First-principles data

Q: What does HSE give for TeSeO4 [C2]?
A: The formation energy is -0.73 eV/atom.

Q: What does r2SCAN+rVV10 give for cubic Sr3NdGe4O12 [#206]?
A: The formation energy is -2.51 eV/atom.

Q: What does r²SCAN give for tetragonal GaHf2TaO8 [#121]?
A: The formation energy is -3.19 eV/atom.

Task: estimate the r²SCAN result for trigonal KZr2Ni2BiSb2 [#156].
Answer: formation energy -0.65 eV/atom

Q: What does r2SCAN+rVV10 give for monoclinic Zn4Sn2SeS3Cl8 [#6]?
A: The formation energy is -1.09 eV/atom.

Q: What does r2SCAN+rVV10 give for rhombohedral Rb3LiCl4 [#167]?
A: The formation energy is -2.22 eV/atom.

Q: What does r²SCAN give for Co7As [Fm-3m]?
A: The formation energy is 0.09 eV/atom.

Task: estimate the HSE result for monoclinic SrZn2TiTaN5 [#9].
Answer: formation energy -0.86 eV/atom

Task: estimate the r²SCAN result for monoclinic La3Mg2TaO9 [#14].
Answer: formation energy -3.47 eV/atom

Q: What does r²SCAN give for cubic Ti3ZnN [#221]?
A: The formation energy is -0.98 eV/atom.

Q: What does r2SCAN+U give for tetragonal TaVO4 [#88]?
A: The formation energy is -2.95 eV/atom.

Q: What does GGA-PBEsol give for tetragonal Ni3As [#82]?
A: The formation energy is -0.22 eV/atom.

Q: What does optB86b-vdW give for monoclinic BiRuIrTeSeS [#4]?
A: The formation energy is -0.30 eV/atom.

Q: What does r²SCAN give for cubic Ca7YPd8 [#221]?
A: The formation energy is -0.70 eV/atom.

Task: estimate the HSE result for rutile TiO2 [P42/mnm].
Answer: formation energy -3.18 eV/atom
In the lab, it shows a formation enthalpy of -219 kcal/mol (rutile, 298 K).

Q: What does r²SCAN give for cubic SrCdO2 [#227]?
A: The formation energy is -2.10 eV/atom.

Q: What does vdW-DF3-opt2 give for monoclinic Cs2Ta3Ru2MoTe6 [#6]?
A: The formation energy is -0.52 eV/atom.

Task: estimate the GGA-PBEsol result for Ra4PdPt4Cd [C2/m].
Answer: formation energy -0.53 eV/atom

Task: estimate the HSE06+D3 result for Ba3Mg2Cd4As6 [I4/mmm].
Answer: formation energy -0.86 eV/atom

Q: What does r2SCAN+U give for MoO(OH) [P21/m]?
A: The formation energy is -1.63 eV/atom.

Task: estimate the r²SCAN result for orthorhombic distrontium cerate (Sr2CeO4) [#55].
Answer: formation energy -3.33 eV/atom

Task: estimate the HSE result for Na16In4SnTe12 [I23].
Answer: formation energy -0.84 eV/atom

Q: What does r²SCAN give for rhombohedral InTaBr3 [#148]?
A: The formation energy is -0.86 eV/atom.

Q: What does HSE give for monoclinic manganese molybdate (MnMoO4) [#8]?
A: The formation energy is -1.91 eV/atom.
In experiments on MnMoO4 (C2/m), the formation enthalpy is -284.8 kcal/mol (298 K, solution calorimetry).

Task: estimate the HSE result for Ge3P4 [P-43m].
Answer: formation energy 0.03 eV/atom

Q: What does r²SCAN give for rhombohedral Ca6Ta7N14 [#148]?
A: The formation energy is -1.42 eV/atom.

Task: estimate the HSE result for HgZn2Te3 [Cc].
Answer: formation energy -0.50 eV/atom

Task: estimate the r²SCAN result for trigonal barium perrhenate (BaRe2O8) [#147].
Answer: formation energy -2.19 eV/atom

Task: estimate the r²SCAN result for trigonal LuTa2N2 [#164].
Answer: formation energy -1.31 eV/atom

Task: estimate the HSE result for Li2CaTiO4 [I-42m].
Answer: formation energy -2.80 eV/atom

Q: What does r2SCAN+rVV10 give for LiAlSiS4 [C2221]?
A: The formation energy is -1.11 eV/atom.

Q: What does r2SCAN+rVV10 give for monoclinic PbSnS2 [#11]?
A: The formation energy is -0.59 eV/atom.